Computed values

PET-OMat-S+D3(BJ) (machine-learned potential) predicts that Sn4SO7 (R3) (+4.5% shear strain between [0001] and [1-100]) has a strain energy per atom of 6.030 meV per atom and a τ of 3.419 GPa.